Relaxed structures from a DFT study of Mo on Al's site in GaAlSb2 (P-4m2)

They can include metastable forms and reference structures, such as a clean host or a free molecule. Learned potentials proposed many of the starting structures, and made any amorphous part.

A periodic cell (Al11Ga12MoSb24, charge +1, atomic moments summing to 1.8 μB), relaxed in r2SCAN+rVV10:
48
Lattice="-4.3383 -8.6766 -6.1288 4.3383 -8.6766 6.1288 -8.6766 4.3383 6.1288" pbc="T T T"
Al -6.514 -6.517 -3.052
Mo -2.164 -6.501 -3.017
Sb -2.175 -13.011 -1.524
Sb -6.518 -8.679 -1.532
Sb -2.184 -8.706 -1.515
Sb -6.511 -4.339 -1.538
Sb -2.18 -4.302 -1.506
Ga -4.379 -8.676 0.022
Ga -8.679 -4.362 -0.013
Ga -4.373 -4.35 0.023
Sb 0.025 -15.186 1.53
Sb -4.333 -10.855 1.519
Sb -0.019 -10.848 1.517
Sb -8.659 -6.514 1.513
Sb -4.333 -6.512 1.535
Sb 0.005 -6.507 1.527
Sb -8.701 -2.167 1.524
Sb -4.332 -2.168 1.527
Sb -0.018 -2.165 1.515
Al -10.841 -6.524 3.021
Al -6.505 -10.833 3.057
Al -2.177 -10.833 3.071
Al -6.505 -6.509 3.074
Al -2.161 -6.501 3.073
Al -6.501 -2.179 3.081
Al -2.171 -2.183 3.08
Sb -6.503 -13.001 4.594
Sb -6.505 -8.678 4.605
Sb -2.154 -8.67 4.605
Sb 2.163 -8.686 4.609
Sb -6.495 -4.344 4.609
Sb -2.171 -4.345 4.613
Sb -6.493 -0.001 4.59
Ga -8.673 -8.656 6.111
Ga -4.332 -8.653 6.112
Ga 0.003 -8.68 6.14
Ga -8.656 -4.329 6.13
Ga -4.336 -4.335 6.142
Ga -0.002 -4.338 6.128
Ga -8.644 -0.006 6.129
Ga -4.338 -0.01 6.133
Sb -4.32 -6.51 7.649
Sb 0.005 -6.508 7.645
Sb -4.34 -2.171 7.656
Al -6.508 -6.494 9.148
Al -2.157 -6.501 9.197
Al -6.501 -2.17 9.193
Ga -4.331 -4.36 12.234

A periodic cell (Al11Ga12MoSb24, charge +1, net moment 2 μB), relaxed in HSE06:
48
Lattice="-4.3383 -8.6766 -6.1288 4.3383 -8.6766 6.1288 -8.6766 4.3383 6.1288" pbc="T T T"
Al -6.514 -6.506 -3.037
Mo -2.161 -6.497 -3.006
Sb -2.165 -13.024 -1.52
Sb -6.523 -8.684 -1.538
Sb -2.182 -8.723 -1.514
Sb -6.522 -4.321 -1.531
Sb -2.184 -4.281 -1.506
Ga -4.337 -13.014 0.001
Ga -4.383 -8.676 0.023
Ga -8.7 -4.369 -0.017
Ga -4.378 -4.34 0.023
Sb 0.02 -15.183 1.543
Sb -4.337 -10.851 1.525
Sb -0.004 -10.843 1.534
Sb -8.67 -6.519 1.514
Sb -4.332 -6.509 1.535
Sb -0.004 -6.502 1.532
Sb -8.699 -2.172 1.524
Sb -4.358 -2.162 1.529
Sb -0.015 -2.168 1.532
Al -10.841 -6.54 3.026
Al -6.508 -10.84 3.057
Al -2.174 -10.834 3.066
Al -6.509 -6.504 3.058
Al -2.168 -6.5 3.071
Al -6.515 -2.177 3.088
Al -2.185 -2.174 3.066
Sb -6.516 -13.014 4.578
Sb -6.5 -8.674 4.585
Sb -2.165 -8.675 4.597
Sb 2.165 -8.666 4.612
Sb -6.502 -4.35 4.598
Sb -2.16 -4.335 4.593
Sb -6.501 0.007 4.589
Ga -0.006 -8.678 6.136
Ga -8.657 -8.646 6.117
Ga -4.339 -8.648 6.113
Ga -8.657 -4.332 6.136
Ga -4.327 -4.333 6.121
Ga -8.651 0.001 6.131
Ga -4.343 -0.018 6.129
Ga -8.667 4.312 6.116
Sb -4.315 -6.498 7.647
Sb 0.023 -6.508 7.648
Sb -4.337 -2.179 7.656
Al -6.491 -6.468 9.154
Al -2.147 -6.51 9.184
Al -6.505 -2.168 9.182

A periodic cell (Al11Ga12MoSb24, net moment 3 μB), relaxed in HSE06:
48
Lattice="-4.3383 -8.6766 -6.1288 4.3383 -8.6766 6.1288 -8.6766 4.3383 6.1288" pbc="T T T"
Al -6.631 -6.508 -3.046
Sb -2.165 -8.645 -1.558
Sb -2.173 -13.006 -1.533
Sb -6.514 -8.678 -1.53
Sb -2.18 -4.367 -1.55
Sb -6.525 -4.333 -1.534
Ga -0.014 -17.338 0.013
Ga -0.017 -13.018 0.016
Ga -8.674 -8.684 0.012
Ga -4.335 -8.67 -0.012
Ga -8.668 -4.335 0.026
Ga -4.343 -4.34 -0.012
Sb -4.351 -10.843 1.52
Sb -0.024 -10.842 1.518
Sb -8.646 -6.516 1.534
Sb -4.338 -6.506 1.52
Sb 0.003 -6.506 1.517
Sb -4.262 -2.17 1.513
Sb 0.028 -2.162 1.508
Sb -0.145 -15.18 1.576
Sb -8.525 -2.172 1.571
Mo -10.84 -2.162 2.941
Al 2.144 -10.853 3.049
Al -10.826 -6.498 3.044
Al -6.511 -10.845 3.077
Al -2.186 -10.839 3.064
Al -6.488 -6.519 3.088
Al -2.164 -6.501 3.053
Al 2.161 -6.507 3.064
Al -6.382 -2.172 3.086
Al -2.12 -2.165 3.064
Sb -6.509 -13.001 4.629
Sb -6.509 -8.69 4.628
Sb -2.169 -8.668 4.59
Sb 2.159 -8.682 4.6
Sb -6.491 -4.342 4.606
Sb -2.172 -4.337 4.591
Sb -6.499 -0.001 4.605
Ga -4.323 -8.688 6.147
Ga -0.008 -8.675 6.131
Ga -8.68 -4.334 6.112
Ga -4.331 -4.345 6.141
Ga -0.01 -4.332 6.125
Ga -8.682 -0.001 6.109
Sb -0.079 -6.501 7.646
Sb -4.353 -6.514 7.665
Sb -4.341 -2.174 7.664
Al -2.207 -6.497 9.223

A periodic cell (Al11Ga12MoSb24, charge -1), relaxed in HSE06:
48
Lattice="-4.3383 -8.6766 -6.1288 4.3383 -8.6766 6.1288 -8.6766 4.3383 6.1288" pbc="T T T"
Al -2.184 -10.833 -3.069
Al -6.511 -6.504 -3.08
Mo -2.191 -6.498 -3.063
Sb -2.187 -8.649 -1.556
Sb -2.176 -13.01 -1.546
Sb -6.509 -8.665 -1.531
Sb -2.179 -4.36 -1.55
Sb -6.519 -4.341 -1.538
Ga -0.01 -13.036 -0.006
Ga -4.327 -8.688 0.008
Ga -0.038 -8.698 -0.013
Ga -8.683 -4.32 -0.003
Ga -4.333 -4.321 -0.005
Ga -0.031 -4.316 -0.011
Sb 0.016 -15.196 1.541
Sb -4.358 -10.857 1.537
Sb -0.007 -10.861 1.517
Sb -8.693 -6.506 1.513
Sb -4.357 -6.497 1.519
Sb -0.01 -6.507 1.501
Sb -4.352 -2.163 1.537
Sb -0.006 -2.155 1.516
Sb -8.727 -2.17 1.55
Al -2.174 -6.494 3.043
Al 2.16 -10.86 3.055
Al -6.532 -10.85 3.066
Al -2.172 -10.849 3.061
Al -6.525 -6.499 3.058
Al 2.142 -6.508 3.056
Al -6.532 -2.163 3.054
Al -2.17 -2.153 3.062
Sb -6.522 -13.02 4.59
Sb -6.52 -8.672 4.584
Sb -2.171 -8.663 4.574
Sb 2.156 -8.685 4.581
Sb -6.524 -4.331 4.595
Sb -2.178 -4.331 4.589
Sb -6.53 0.003 4.592
Ga -4.336 -8.704 6.116
Ga -0.008 -8.683 6.122
Ga 4.32 -8.67 6.116
Ga -4.352 -4.343 6.123
Ga -0.004 -4.337 6.123
Ga -4.352 0.005 6.114
Sb -4.35 -6.52 7.635
Sb -0.014 -6.511 7.645
Sb -4.359 -2.166 7.642
Al -2.186 -6.508 9.184

A periodic cell (Al11Ga12MoSb24, charge +3), relaxed in HSE06:
48
Lattice="-4.3383 -8.6766 -6.1288 4.3383 -8.6766 6.1288 -8.6766 4.3383 6.1288" pbc="T T T"
Al -6.562 -6.509 -3.014
Mo -2.203 -6.457 -3.021
Sb -2.168 -8.61 -1.57
Sb -2.171 -13.009 -1.509
Sb -6.521 -8.692 -1.534
Sb -6.518 -4.314 -1.531
Sb -2.135 -4.308 -1.529
Ga -4.399 -8.675 0.025
Ga -8.697 -4.413 -0.048
Ga -4.378 -4.36 0.011
Sb -4.316 -10.853 1.508
Sb -0.012 -10.827 1.54
Sb -8.662 -6.525 1.536
Sb -4.322 -6.51 1.53
Sb -4.367 -2.176 1.502
Sb 0.041 -15.19 1.59
Sb 0.001 -6.503 1.56
Sb -8.807 -2.196 1.59
Sb -0.027 -2.15 1.558
Al -6.49 -10.838 3.033
Al -10.834 -6.533 3.027
Al -2.178 -10.826 3.064
Al -6.495 -6.523 3.056
Al -2.178 -6.513 3.08
Al -6.507 -2.193 3.092
Al -2.212 -2.189 3.07
Sb -6.51 -13.001 4.567
Sb -6.517 -8.697 4.583
Sb -2.173 -8.691 4.618
Sb 2.154 -8.664 4.625
Sb -6.495 -4.368 4.594
Sb -2.168 -4.348 4.598
Sb -6.491 -0.002 4.582
Ga -0.014 -8.676 6.136
Ga -8.657 -8.606 6.106
Ga -4.36 -8.617 6.087
Ga -8.618 -4.317 6.147
Ga -4.324 -4.339 6.112
Ga -0.009 -4.331 6.121
Ga -4.343 -0.03 6.13
Ga -8.653 4.285 6.084
Ga -8.598 -0.005 6.164
Sb 0.016 -6.501 7.628
Sb -4.301 -6.508 7.654
Sb -4.332 -2.188 7.662
Al -6.481 -6.453 9.138
Al -2.137 -6.508 9.185
Al -6.481 -2.16 9.194

A periodic cell (Al11Ga12MoSb24, charge +3, net moment 2 μB), relaxed in HSE06 with forces of up to 0.12 eV/Å left:
48
Lattice="-4.3383 -8.6766 -6.1288 4.3383 -8.6766 6.1288 -8.6766 4.3383 6.1288" pbc="T T T"
Al -6.514 -6.507 -3.062
Mo -2.182 -6.479 -3.054
Sb -2.161 -13.003 -1.51
Sb -6.518 -8.69 -1.514
Sb -2.167 -8.682 -1.509
Sb -6.52 -4.337 -1.512
Sb -2.17 -4.3 -1.487
Ga -4.326 -13.016 -0.01
Ga -4.361 -8.674 -0.011
Ga -8.692 -4.366 -0.021
Ga -4.365 -4.342 -0.001
Sb -0.015 -15.185 1.515
Sb -4.343 -10.837 1.544
Sb -8.679 -6.525 1.534
Sb -4.333 -6.509 1.535
Sb 0.009 -6.509 1.542
Sb -8.683 -2.173 1.496
Sb -4.351 -2.183 1.541
Sb -0.002 -2.179 1.542
Sb -0.003 -10.825 1.553
Al -6.512 -10.848 3.042
Al -10.842 -6.504 3.049
Al -6.507 -6.513 3.033
Al -2.159 -6.507 3.037
Al -6.526 -2.173 3.048
Al -2.173 -2.171 3.038
Al -2.175 -10.84 3.052
Al 2.171 -6.501 3.077
Sb -6.514 -13.017 4.61
Sb -6.509 -8.672 4.61
Sb -2.159 -8.668 4.627
Sb 2.171 -8.675 4.623
Sb -6.502 -4.344 4.608
Sb -2.159 -4.338 4.624
Sb -6.508 -0.015 4.605
Ga -4.34 -8.659 6.103
Ga 0.009 -8.676 6.128
Ga -8.666 -8.643 6.113
Ga -8.657 -4.331 6.118
Ga -4.329 -4.337 6.103
Ga -8.648 0 6.126
Ga -4.343 -0.008 6.106
Ga -8.668 4.316 6.109
Sb -4.332 -6.503 7.664
Sb -0.004 -6.514 7.673
Sb -4.348 -2.174 7.677
Al -6.498 -6.488 9.179
Al -2.169 -6.505 9.178

A periodic cell (Al11Ga12MoSb24, charge -3, net moment 2 μB), relaxed in HSE06:
48
Lattice="-4.3383 -8.6766 -6.1288 4.3383 -8.6766 6.1288 -8.6766 4.3383 6.1288" pbc="T T T"
Al -6.5 -6.522 -3.093
Al -2.167 -10.735 -3.009
Sb -2.202 -12.975 -1.579
Sb -6.465 -8.652 -1.491
Sb -2.142 -8.52 -1.541
Sb -2.152 -4.492 -1.55
Sb -6.453 -4.372 -1.536
Ga -0.044 -13.052 -0.024
Ga -4.247 -8.7 0.041
Ga -0.051 -8.723 0.031
Ga -8.676 -8.65 -0.005
Ga -8.618 -4.305 -0.002
Ga -4.261 -4.295 0.019
Ga -0.061 -4.27 0.021
Sb -0.043 -15.191 1.491
Sb 0.015 -10.912 1.531
Sb -8.683 -6.492 1.542
Sb -4.346 -6.485 1.532
Sb 0.021 -6.492 1.493
Sb 0.028 -2.107 1.547
Sb -4.362 -10.889 1.572
Sb -8.683 -2.177 1.554
Sb -4.328 -2.121 1.573
Al -2.144 -6.48 3.028
Mo -10.888 -2.172 2.965
Al 2.155 -10.958 3.108
Al -6.529 -10.873 3.094
Al -2.152 -10.886 3.066
Al -6.502 -6.502 3.079
Al 2.141 -6.505 3.073
Al -6.52 -2.141 3.064
Al -2.141 -2.118 3.081
Sb -2.144 -8.66 4.537
Sb 2.167 -8.718 4.548
Sb -6.504 -13.04 4.618
Sb -6.515 -8.681 4.599
Sb -6.535 -4.323 4.609
Sb -2.176 -4.321 4.594
Sb -6.54 0.015 4.622
Ga -4.295 -8.735 6.113
Ga 0.009 -8.677 6.115
Ga 4.312 -8.656 6.114
Ga -4.361 -4.355 6.133
Ga -0.005 -4.345 6.136
Sb -4.374 -6.539 7.644
Sb -0.032 -6.519 7.656
Sb -4.351 -2.165 7.652
Al -2.207 -6.512 9.19

A periodic cell (Al11Ga12MoSb24, charge -3, net moment 4 μB), relaxed in HSE06:
48
Lattice="-4.3383 -8.6766 -6.1288 4.3383 -8.6766 6.1288 -8.6766 4.3383 6.1288" pbc="T T T"
Al -6.494 -6.528 -3.12
Mo -2.216 -6.49 -3.07
Al -2.169 -10.798 -3.019
Sb -2.212 -13.012 -1.583
Sb -6.442 -4.372 -1.572
Sb -6.474 -8.654 -1.51
Sb -2.148 -8.68 -1.506
Sb -2.13 -4.308 -1.496
Ga -0.05 -13.07 -0.027
Ga -4.275 -8.708 0.039
Ga -0.028 -8.732 0.029
Ga -8.668 -8.645 0.006
Ga -8.598 -4.297 -0.006
Ga -4.276 -4.298 0.014
Ga -0.012 -4.25 0.036
Sb -0.053 -15.215 1.464
Sb 0.01 -10.918 1.531
Sb -4.332 -6.492 1.536
Sb 0.008 -6.488 1.475
Sb -8.67 -2.175 1.543
Sb -4.365 -10.88 1.58
Sb -8.691 -6.483 1.55
Sb -4.336 -2.134 1.575
Sb 0.026 -2.094 1.572
Al -2.133 -6.481 3.033
Al 2.145 -6.503 3.038
Al -6.527 -10.867 3.099
Al -2.146 -10.876 3.053
Al 2.14 -10.889 3.091
Al -6.502 -6.515 3.071
Al -6.521 -2.148 3.057
Al -2.146 -2.129 3.079
Sb -2.137 -8.665 4.527
Sb 2.132 -8.682 4.528
Sb -6.504 -13.036 4.62
Sb -6.511 -8.681 4.606
Sb -6.53 -4.332 4.594
Sb -2.173 -4.324 4.592
Sb -6.521 0.015 4.607
Ga -4.281 -8.732 6.121
Ga 0.003 -8.676 6.12
Ga 4.288 -8.661 6.09
Ga -4.358 -4.361 6.137
Ga -0.004 -4.347 6.145
Sb -4.385 -6.537 7.661
Sb -0.047 -6.521 7.67
Sb -4.342 -2.168 7.651
Al -2.214 -6.501 9.194

A periodic cell (Al11Ga12MoSb24, charge -2, net moment 1 μB), relaxed in HSE06:
48
Lattice="-4.3383 -8.6766 -6.1288 4.3383 -8.6766 6.1288 -8.6766 4.3383 6.1288" pbc="T T T"
Ga -4.347 -8.663 -6.109
Al -6.567 -6.513 -3.056
Al -2.144 -10.794 -3.023
Sb -2.133 -8.553 -1.596
Sb -2.139 -4.461 -1.597
Sb -2.159 -12.996 -1.535
Sb -6.468 -8.668 -1.504
Sb -6.484 -4.351 -1.519
Ga -4.325 -13.013 0.014
Ga -0.008 -13.042 0.027
Ga -8.655 -8.669 0.01
Ga -4.245 -8.684 0
Ga -0.036 -8.704 -0.006
Ga -8.627 -4.309 0.048
Ga -4.259 -4.325 -0.02
Ga -0.039 -4.312 -0.007
Sb 0.005 -10.868 1.54
Sb -4.331 -6.495 1.526
Sb 0.026 -6.507 1.507
Sb -4.272 -2.164 1.543
Sb 0.054 -2.151 1.532
Sb -0.087 -15.197 1.56
Sb -4.344 -10.855 1.554
Sb -8.651 -6.514 1.552
Sb -8.606 -2.174 1.614
Mo -10.868 -2.167 2.93
Al -2.141 -6.494 3.043
Al -6.503 -10.856 3.104
Al -2.16 -10.863 3.079
Al 2.156 -10.901 3.102
Al -6.478 -6.507 3.094
Al 2.16 -6.507 3.082
Al -6.424 -2.159 3.081
Al -2.107 -2.144 3.075
Sb -6.489 -13.02 4.643
Sb -6.494 -8.679 4.63
Sb -2.148 -8.662 4.578
Sb 2.176 -8.698 4.589
Sb -6.493 -4.33 4.622
Sb -2.155 -4.332 4.599
Sb -6.505 0 4.625
Ga 0.012 -8.682 6.135
Ga -4.292 -8.724 6.163
Ga -4.325 -4.35 6.151
Sb -4.356 -6.524 7.67
Sb -0.053 -6.511 7.662
Sb -4.331 -2.166 7.672
Al -2.2 -6.504 9.226

A periodic cell (Al11Ga12MoSb24, charge -2, net moment 5 μB), relaxed in HSE06:
48
Lattice="-4.3383 -8.6766 -6.1288 4.3383 -8.6766 6.1288 -8.6766 4.3383 6.1288" pbc="T T T"
Al -6.496 -6.526 -3.111
Al -2.146 -10.803 -3.01
Sb -2.196 -13.013 -1.569
Sb -6.445 -4.375 -1.553
Sb -6.471 -8.663 -1.507
Sb -2.149 -8.694 -1.476
Sb -2.134 -4.317 -1.477
Ga -0.048 -13.065 -0.011
Ga -4.335 -13.023 0.015
Ga -8.656 -8.656 0.015
Ga -4.286 -8.713 0.032
Ga -0.017 -8.729 0.028
Ga -8.597 -4.315 0.004
Ga -4.281 -4.303 0.015
Ga -0.011 -4.266 0.035
Sb -0.048 -15.209 1.472
Sb 0.022 -10.91 1.535
Sb -4.314 -6.504 1.525
Sb 0.032 -6.495 1.477
Sb -8.581 -2.17 1.502
Sb -4.354 -10.877 1.577
Sb -8.656 -6.491 1.555
Sb -4.297 -2.142 1.57
Sb 0.059 -2.106 1.563
Al -2.12 -6.487 3.033
Mo -10.835 -2.167 3.026
Al -6.507 -10.868 3.126
Al -2.144 -10.867 3.07
Al 2.146 -10.89 3.109
Al -6.475 -6.517 3.089
Al 2.16 -6.505 3.055
Al -6.474 -2.148 3.069
Al -2.115 -2.143 3.08
Sb 2.14 -8.682 4.549
Sb -6.499 -8.681 4.637
Sb -2.136 -8.655 4.555
Sb -6.509 -4.331 4.611
Sb -2.165 -4.332 4.602
Sb -6.51 0.011 4.63
Sb -6.496 -13.035 4.656
Ga -4.278 -8.706 6.131
Ga 0.007 -8.675 6.132
Ga 4.287 -8.659 6.108
Ga -4.339 -4.353 6.151
Sb -4.363 -6.53 7.675
Sb -0.039 -6.514 7.674
Sb -4.319 -2.165 7.671
Al -2.198 -6.501 9.222

A periodic cell (Al11Ga12MoSb24, charge -1, net moment 2 μB), relaxed in HSE06:
48
Lattice="-4.3383 -8.6766 -6.1288 4.3383 -8.6766 6.1288 -8.6766 4.3383 6.1288" pbc="T T T"
Al -6.616 -6.508 -3.051
Sb -2.155 -8.621 -1.586
Sb -2.16 -4.387 -1.582
Sb -2.17 -12.998 -1.537
Sb -6.5 -8.669 -1.518
Sb -6.511 -4.34 -1.531
Ga -0.016 -17.326 0.018
Ga -4.342 -13.007 0
Ga -0.016 -13.042 0.02
Ga -8.675 -8.677 0.007
Ga -4.296 -8.676 -0.01
Ga -0.028 -8.69 -0.018
Ga -8.654 -4.302 0.033
Ga -4.305 -4.331 -0.023
Ga -0.029 -4.323 -0.016
Sb -0.018 -10.856 1.518
Sb -4.352 -10.845 1.534
Sb -8.654 -6.507 1.529
Sb -4.342 -6.498 1.521
Sb 0.01 -6.507 1.509
Sb -4.278 -2.168 1.524
Sb 0.028 -2.155 1.518
Sb -0.126 -15.188 1.586
Sb -8.585 -2.171 1.612
Al -2.158 -6.497 3.043
Mo -10.87 -2.163 2.96
Al -6.515 -10.85 3.083
Al -2.176 -10.853 3.066
Al 2.145 -10.863 3.054
Al -10.827 -6.486 3.057
Al -6.494 -6.514 3.084
Al 2.158 -6.505 3.067
Al -6.412 -2.164 3.081
Al -2.126 -2.151 3.067
Sb -6.507 -13.01 4.629
Sb -6.507 -8.686 4.623
Sb -2.164 -8.666 4.574
Sb 2.165 -8.689 4.591
Sb -6.501 -4.336 4.606
Sb -2.169 -4.333 4.589
Sb -6.51 0.002 4.609
Ga -4.31 -8.723 6.149
Ga -0.005 -8.681 6.125
Ga -4.336 -4.35 6.136
Sb -0.076 -6.507 7.645
Sb -4.359 -6.525 7.653
Sb -4.342 -2.174 7.66
Al -2.214 -6.5 9.216

A periodic cell (Al11Ga12MoSb24, charge -1, net moment 4 μB), relaxed in HSE06:
48
Lattice="-4.3383 -8.6766 -6.1288 4.3383 -8.6766 6.1288 -8.6766 4.3383 6.1288" pbc="T T T"
Al -6.54 -6.519 -3.1
Sb -2.209 -12.976 -1.579
Sb -6.482 -4.364 -1.552
Sb -6.495 -8.664 -1.519
Sb -2.17 -4.394 -1.469
Sb -2.156 -8.634 -1.446
Ga -0.053 -13.023 -0.041
Ga -8.675 -8.664 0.009
Ga -4.329 -8.697 0.035
Ga 0.005 -8.705 0.035
Ga -8.632 -4.322 -0.01
Ga -4.333 -4.321 0.025
Ga -0.005 -4.305 0.021
Sb -0.1 -15.168 1.462
Sb -0.003 -10.891 1.525
Sb -8.658 -6.489 1.535
Sb -4.344 -6.506 1.536
Sb 0.029 -6.5 1.511
Sb -8.584 -2.16 1.488
Sb -4.302 -2.148 1.548
Sb 0.028 -2.123 1.529
Sb -4.363 -10.87 1.556
Al -2.146 -6.487 3.033
Mo -10.862 -2.185 2.991
Al -6.519 -10.862 3.101
Al -2.169 -10.857 3.064
Al 2.147 -10.928 3.075
Al -6.497 -6.512 3.09
Al 2.163 -6.506 3.067
Al -10.832 -6.425 3.077
Al -6.474 -2.155 3.058
Al -2.132 -2.15 3.072
Sb -6.508 -13.028 4.631
Sb -6.509 -8.684 4.618
Sb -2.15 -8.653 4.553
Sb 2.152 -8.711 4.561
Sb -6.513 -4.327 4.603
Sb -2.18 -4.333 4.594
Sb -6.515 0.005 4.611
Ga -4.297 -8.692 6.105
Ga -0.003 -8.677 6.123
Ga 4.302 -8.657 6.107
Ga -4.349 -4.346 6.141
Ga -0.012 -4.338 6.129
Sb -4.361 -6.53 7.655
Sb -0.05 -6.51 7.654
Sb -4.336 -2.166 7.663
Al -2.204 -6.505 9.207

A periodic cell (Al11Ga12MoSb24, net moment 1 μB), relaxed in HSE06:
48
Lattice="-4.3383 -8.6766 -6.1288 4.3383 -8.6766 6.1288 -8.6766 4.3383 6.1288" pbc="T T T"
Al -6.506 -6.505 -3.051
Mo -2.166 -6.497 -3.022
Sb -2.158 -13.011 -1.527
Sb -6.506 -8.672 -1.526
Sb -2.179 -8.689 -1.537
Sb -6.515 -4.334 -1.528
Sb -2.171 -4.315 -1.528
Ga -4.332 -13.011 0
Ga -4.342 -8.685 0.019
Ga -0.011 -8.688 -0.001
Ga -8.686 -4.334 -0.006
Ga -4.345 -4.327 0.009
Ga -0.003 -4.325 0.006
Sb -4.341 -10.856 1.538
Sb 0 -10.852 1.527
Sb -8.675 -6.508 1.512
Sb -4.341 -6.501 1.526
Sb 0.005 -6.508 1.52
Sb -8.708 -2.166 1.54
Sb -4.354 -2.165 1.541
Sb -0.011 -2.158 1.533
Sb 0.031 -15.191 1.558
Al -10.843 -6.517 3.039
Al -6.516 -10.848 3.066
Al -2.165 -10.844 3.07
Al -6.512 -6.501 3.06
Al -2.163 -6.497 3.056
Al 2.166 -6.507 3.064
Al -6.525 -2.17 3.082
Al -2.177 -2.163 3.074
Sb -6.513 -13.019 4.589
Sb -6.509 -8.673 4.585
Sb -2.161 -8.666 4.587
Sb 2.17 -8.681 4.604
Sb -6.511 -4.341 4.603
Sb -2.165 -4.337 4.597
Sb -6.517 0.003 4.598
Ga -8.663 -8.68 6.129
Ga -4.334 -8.681 6.111
Ga -0.002 -8.683 6.132
Ga -4.336 -4.338 6.126
Ga -4.344 -0.004 6.123
Ga -8.671 4.336 6.127
Sb -4.323 -6.515 7.639
Sb 0.01 -6.509 7.647
Sb -4.343 -2.169 7.65
Al -6.495 -6.494 9.164
Al -2.161 -6.511 9.189

A periodic cell (Al11Ga12MoSb24, charge +1, net moment 2 μB), relaxed in DD-RSH-CAM:
48
Lattice="-4.3383 -8.6766 -6.1288 4.3383 -8.6766 6.1288 -8.6766 4.3383 6.1288" pbc="T T T"
Al -6.51 -6.505 -3.046
Mo -2.159 -6.496 -2.999
Sb -2.16 -13.02 -1.526
Sb -6.515 -8.677 -1.543
Sb -2.183 -8.727 -1.523
Sb -6.525 -4.327 -1.535
Sb -2.18 -4.277 -1.51
Ga -4.337 -13.012 -0.003
Ga -4.376 -8.68 0.021
Ga -8.701 -4.366 -0.012
Ga -4.377 -4.336 0.018
Sb 0.026 -15.186 1.548
Sb -4.337 -10.855 1.534
Sb -0.007 -10.844 1.537
Sb -8.665 -6.52 1.52
Sb -4.336 -6.507 1.533
Sb -0.001 -6.506 1.534
Sb -8.7 -2.167 1.527
Sb -4.353 -2.166 1.54
Sb -0.016 -2.161 1.535
Al -10.841 -6.537 3.022
Al -6.512 -10.843 3.056
Al -2.175 -10.833 3.071
Al -6.507 -6.503 3.063
Al -2.168 -6.502 3.067
Al -6.519 -2.176 3.085
Al -2.181 -2.174 3.072
Sb -6.512 -13.012 4.576
Sb -6.507 -8.678 4.578
Sb -2.165 -8.67 4.595
Sb 2.166 -8.67 4.608
Sb -6.502 -4.345 4.596
Sb -2.165 -4.34 4.591
Sb -6.507 0.002 4.586
Ga -8.656 -8.651 6.12
Ga -4.346 -8.651 6.109
Ga -0.005 -8.68 6.137
Ga -8.66 -4.334 6.132
Ga -4.33 -4.335 6.126
Ga -8.653 0.002 6.134
Ga -4.343 -0.013 6.123
Ga -8.663 4.316 6.113
Sb -4.314 -6.506 7.652
Sb 0.015 -6.506 7.651
Sb -4.342 -2.172 7.657
Al -6.493 -6.472 9.152
Al -2.15 -6.51 9.189
Al -6.504 -2.168 9.187

A periodic cell (Al11Ga12MoSb24, charge -1), relaxed in DD-RSH-CAM:
48
Lattice="-4.3383 -8.6766 -6.1288 4.3383 -8.6766 6.1288 -8.6766 4.3383 6.1288" pbc="T T T"
Al -2.183 -10.834 -3.068
Al -6.512 -6.504 -3.083
Mo -2.191 -6.498 -3.06
Sb -2.176 -13.011 -1.552
Sb -2.187 -8.65 -1.561
Sb -2.179 -4.358 -1.555
Sb -6.508 -8.664 -1.538
Sb -6.518 -4.341 -1.544
Ga -0.011 -13.037 -0.006
Ga -4.327 -8.688 0.008
Ga -0.038 -8.699 -0.012
Ga -8.682 -4.319 -0.003
Ga -4.333 -4.319 -0.005
Ga -0.031 -4.315 -0.012
Sb 0.017 -15.197 1.548
Sb -4.359 -10.857 1.544
Sb -0.007 -10.863 1.524
Sb -8.693 -6.506 1.518
Sb -4.357 -6.497 1.524
Sb -0.01 -6.507 1.505
Sb -4.351 -2.163 1.545
Sb -0.006 -2.154 1.522
Sb -8.727 -2.171 1.556
Al -2.174 -6.493 3.042
Al 2.16 -10.859 3.056
Al -6.533 -10.849 3.068
Al -2.172 -10.849 3.061
Al -6.525 -6.498 3.058
Al 2.142 -6.508 3.055
Al -6.533 -2.163 3.053
Al -2.17 -2.152 3.062
Sb -6.522 -13.021 4.585
Sb -6.52 -8.671 4.579
Sb -2.17 -8.662 4.566
Sb 2.156 -8.684 4.574
Sb -6.524 -4.331 4.59
Sb -2.177 -4.33 4.583
Sb -6.529 0.003 4.585
Ga -4.334 -8.706 6.116
Ga -0.008 -8.684 6.122
Ga 4.319 -8.669 6.117
Ga -4.352 -4.344 6.122
Ga -0.003 -4.337 6.124
Ga -4.352 0.005 6.113
Sb -4.351 -6.522 7.64
Sb -4.359 -2.166 7.648
Sb -0.016 -6.512 7.651
Al -2.187 -6.508 9.184

A periodic cell (Al11Ga12MoSb24, charge +3), relaxed in DD-RSH-CAM:
48
Lattice="-4.3383 -8.6766 -6.1288 4.3383 -8.6766 6.1288 -8.6766 4.3383 6.1288" pbc="T T T"
Al -6.562 -6.507 -3.014
Mo -2.209 -6.45 -3.019
Sb -2.166 -8.608 -1.585
Sb -2.17 -13.01 -1.513
Sb -6.518 -8.692 -1.54
Sb -6.517 -4.313 -1.536
Sb -2.132 -4.302 -1.537
Ga -4.391 -8.675 0.02
Ga -8.696 -4.406 -0.046
Ga -4.372 -4.363 0.007
Sb -4.317 -10.853 1.514
Sb -0.012 -10.829 1.548
Sb -8.664 -6.523 1.542
Sb -4.322 -6.511 1.537
Sb -4.367 -2.178 1.506
Sb 0.038 -15.191 1.6
Sb 0.002 -6.504 1.565
Sb -8.811 -2.198 1.605
Sb -0.025 -2.148 1.567
Al -6.489 -10.837 3.033
Al -10.834 -6.533 3.03
Al -2.178 -10.825 3.064
Al -6.496 -6.525 3.054
Al -2.177 -6.514 3.079
Al -6.508 -2.194 3.088
Al -2.213 -2.188 3.067
Sb -6.51 -13.002 4.561
Sb -6.517 -8.697 4.579
Sb -2.175 -8.69 4.612
Sb 2.155 -8.662 4.62
Sb -6.499 -4.368 4.588
Sb -2.168 -4.346 4.592
Sb -6.492 -0.002 4.573
Ga -0.014 -8.677 6.135
Ga -8.656 -8.611 6.109
Ga -4.36 -8.627 6.093
Ga -8.625 -4.32 6.144
Ga -4.326 -4.342 6.111
Ga -0.008 -4.332 6.122
Ga -4.343 -0.029 6.128
Ga -8.652 4.289 6.086
Ga -8.599 -0.004 6.163
Sb 0.016 -6.503 7.633
Sb -4.3 -6.512 7.659
Sb -4.331 -2.189 7.669
Al -6.481 -6.451 9.138
Al -2.137 -6.507 9.184
Al -6.482 -2.159 9.194
